Calculated properties

crystal & case & method & remark & result \\
\hline
α-cristobalite SiO$_{2}$(101) with a single-silanol density of 4.9 nm⁻² & band of the O-H stretch of weakly hydrogen-bonded OH bonded to Si (3 modes per cell) at the reacting site before the step O-H* + Si(nPr)(OMe)3 → O-Si(nPr)(OMe)2* + MeOH, 1.6 nm² per periodic cell & r²SCAN+rVV10 & - & mean length of the stretching bonds 0.968 Å; Cartesian force constant between the bond's two atoms (along the bond) 47.1 eV/Å²; hydrogen-bond length from H to O 2.30 Å \\
β-Si3N4(10-10) with 4.5 NH2 and 4.5 NH per nm² & band of the Si-N stretch of NH2 bonded to Si (mixed with the motion of the slab's own bonds; 3 modes per cell), 1.3 nm² cell & rev-vdW-DF2 & - & mean length of the stretching bonds 1.742 Å \\
Si(100)-(2×1):H with one H bonded to each Si of every dimer & band of the Si-H stretch of SiH bonded to three Si (4 modes per cell) at the reacting site before the step Si-H* + RuCp2 → Si-Ru(C5H5)* + CpH, 1.2 nm² per periodic cell & GGA-PBEsol & - & mean length of the stretching bonds 1.506 Å \\
otherwise H-covered 3C-SiC(001)-2×1 & band of the Si-H stretch of SiH bonded to two C and Si (one mode per cell) at the reacting site before the step C2H2(g) → C2H2* (at the two atoms of one dimer (bare Si and bare Si)), 1.5 nm² cell & r²SCAN+rVV10 & - & mean length of the stretching bonds 1.482 Å; Cartesian force constant between the bond's two atoms (along the bond) 16.7 eV/Å² \\
a-InGaZnO$_{4}$ terminated by OH at an areal density of 6.9 nm⁻² & band of the O-H stretch of hydrogen-bonded OH bonded to In and Zn (one mode per cell), 1.2 nm² per periodic cell & GGA-PBEsol & one small patch, and a learned potential made the glass & mean length of the stretching bonds 0.986 Å \\
AlN(10-10), with one NH2 on each top Al and one H on each top N & band of the antisymmetric N-H stretch of weakly hydrogen-bonded NH2 bonded to Al (3 modes per cell) at the reacting site after the step N-H* + HfCl4 → N-HfCl3* + HCl, 0.9 nm² cell & r²SCAN+rVV10 & the product may have lower forms & mean length of the stretching bonds 1.014 Å; hydrogen-bond length from H to Cl or N 2.61 Å \\
Si0.5Ge0.5(100), with OH on each dimer's Si and H on its Ge, on alternate sides of the row & band of the Si-O stretch of OH bonded to Si (mixed with the motion of the slab's own bonds; bend of OH bonded to Si; the higher in wavenumber of 2 such; one mode per cell), 1.2 nm² per periodic cell & r²SCAN+rVV10 & one random arrangement of the alloy & mean length of the stretching bonds 1.659 Å; Cartesian force constant between the bond's two atoms (along the bond) 24.5 eV/Å²; share of the named motion in the band 36 % \\
hydroxylated ($\bar{1}$11)-oriented monoclinic HfO$_{2}$ surface with 2.3 × 10¹⁴ terminal and 2.3 × 10¹⁴ bridging OH per cm² & band of the C-H stretch of CH bonded to two C (5 modes per cell) at the reacting site after the step OH* + aniline → NHPh* + H2O, 1.3 nm² per periodic cell & GGA-PBEsol & the product may have lower forms & mean length of the stretching bonds 1.097 Å \\